{"compound": "CuPt-ordered In2AsSb(11-20) slab", "system": "8.9 Å film", "method": "r²SCAN", "VBM depth below vacuum [eV]": 5.0}
{"compound": "Zr4Te3SSe4", "system": "two-dimensional (2D) nanosheet", "method": "HSE06", "remark": "doubtful: the step to a band edge, which was taken from another method's bands, may not hold here", "VBM depth below vacuum [eV]": 5.3}
{"compound": "monoclinic hafnia(010) slab", "system": "5.2 Å film", "method": "GGA-PBE", "VBM depth below vacuum [eV]": 3.9}
{"compound": "In4TeSeS2", "space_group": "Pm", "system": "sheet, 2 layers", "method": "LDA", "remark": "doubtful", "VBM depth below vacuum [eV]": 5.4}
{"compound": "trigonal SnGe2SeTe2(11-20) slab", "space_group": "#156", "system": "6.3 Å film", "method": "GGA-PBEsol", "VBM depth below vacuum [eV]": 4.6}
{"compound": "rhombohedral WSSe", "space_group": "#160", "system": "two-dimensional (2D) nanosheet, 4 layers", "method": "rSCAN", "remark": "doubtful", "VBM depth below vacuum [eV]": 5.9}
{"compound": "monoclinic HZO(010) slab", "space_group": "#11", "system": "3.6 Å film", "method": "GGA-PBEsol", "VBM depth below vacuum [eV]": 6.1}
{"compound": "orthorhombic Ti2N2ClBr", "space_group": "#25", "system": "two-dimensional (2D) nanosheet, 1 layer", "method": "PBE+D3(BJ)", "remark": "doubtful", "VBM depth below vacuum [eV]": 6.1}
{"compound": "SnSiGe2", "space_group": "R3m", "system": "(11-20) surface, 6.2 Å film, hydrogen-capped", "method": "WC", "VBM depth below vacuum [eV]": 4.6}
{"compound": "TlSe-type indium monotelluride(100) slab", "system": "4.3 Å film", "method": "GGA-PBE", "VBM depth below vacuum [eV]": 5.0}
{"compound": "zinc-blende gallium(III) arsenide(110) slab", "system": "4.0 Å film", "method": "HSE06@PBE", "VBM depth below vacuum [eV]": 5.6, "expt.": "ionisation energy = 5.49 eV ((110) face, photothreshold)"}
{"compound": "Sn5GeSi6P12", "system": "sheet", "method": "PBE+D3(BJ)", "remark": "doubtful", "VBM depth below vacuum [eV]": 5.5}
{"compound": "Si2GeSn", "space_group": "R3m", "system": "(11-20) surface, 6.1 Å film, hydrogen-capped", "method": "GGA-PBEsol", "VBM depth below vacuum [eV]": 4.7}
{"compound": "monoclinic SnPt3S2Se6", "space_group": "#10", "system": "two-dimensional (2D) nanosheet, 1 layer", "method": "PBE+D3(BJ)", "VBM depth below vacuum [eV]": 5.4}
{"compound": "monoclinic GaAl3N4(010) slab", "space_group": "#8", "system": "4.7 Å film", "method": "GGA-PBEsol", "VBM depth below vacuum [eV]": 5.5}
{"compound": "WMoO6", "space_group": "Pmn21", "system": "sheet, 3 layers", "method": "GGA-PBE", "remark": "doubtful", "VBM depth below vacuum [eV]": 7.9}
{"compound": "rock-salt aluminum nitride(110) slab", "system": "8.6 Å film", "method": "HSE06", "VBM depth below vacuum [eV]": 5.4, "expt.": "AlN (P63mc): ionisation energy = 9.5 eV (air-exposed epitaxial film, unchanged after sputter and anneal, synchrotron ARUPS)"}
{"compound": "PbF2", "space_group": "Fm-3m", "system": "(111) surface, 10.2 Å film", "method": "GGA-PBEsol", "VBM depth below vacuum [eV]": 6.6}
{"compound": "HInO2", "space_group": "Pmn21", "system": "(100) surface, 6.6 Å film", "method": "revPBE", "VBM depth below vacuum [eV]": 6.5}
{"compound": "lead chlorobromide", "system": "two-dimensional (2D) nanosheet", "method": "HSE06", "VBM depth below vacuum [eV]": 7.8}
{"compound": "monoclinic In4GaAs2Sb3(010) slab", "space_group": "#8", "system": "8.9 Å film", "method": "HSE06", "VBM depth below vacuum [eV]": 5.1}
{"compound": "Bi2OSe2", "space_group": "P4/nmm", "system": "(100) surface, 4.0 Å film", "method": "HSE06@PBE", "VBM depth below vacuum [eV]": 6.0}
{"compound": "alpha-PbO2-type stannic oxide(001) slab", "system": "5.2 Å film", "method": "r²SCAN", "VBM depth below vacuum [eV]": 7.6, "expt.": "SnO2 (P42/mnm): ionisation energy = 7.9 eV"}
{"compound": "zinc(II) oxide", "system": "(10-10)-oriented film, about 11 Å thick", "method": "LDA", "VBM depth below vacuum [eV]": 6.3}
{"compound": "monoclinic In3GaSe4", "space_group": "#6", "system": "two-dimensional (2D) nanosheet, 2 layers", "method": "r2SCAN+D4", "remark": "doubtful", "VBM depth below vacuum [eV]": 6.0}
{"compound": "SnSe2", "system": "sheet", "method": "HSEsol", "VBM depth below vacuum [eV]": 6.6}
{"compound": "monoclinic InGaAlP3(010) slab", "space_group": "#8", "system": "6.0 Å film", "method": "GGA-PBE", "VBM depth below vacuum [eV]": 5.5}
{"compound": "SrSbSe3", "system": "two-dimensional (2D) nanosheet", "method": "PBE+D3", "VBM depth below vacuum [eV]": 6.2}
{"compound": "monoclinic In5GaTe2Se4", "space_group": "#8", "system": "two-dimensional (2D) nanosheet, 1 layer", "method": "HSE06@PBE", "remark": "doubtful", "VBM depth below vacuum [eV]": 6.0}
{"compound": "SnBiSbS4", "space_group": "R3m", "system": "sheet, 1 layer", "method": "LDA", "remark": "doubtful", "VBM depth below vacuum [eV]": 5.7}
{"compound": "trigonal GeSiCSn(11-20) slab", "space_group": "#156", "system": "3.7 Å film", "method": "GGA-PBEsol", "VBM depth below vacuum [eV]": 4.8}
{"compound": "trigonal ZnSiSb2(11-20) slab", "space_group": "#156", "system": "4.3 Å film", "method": "GGA-PBE", "VBM depth below vacuum [eV]": 5.1}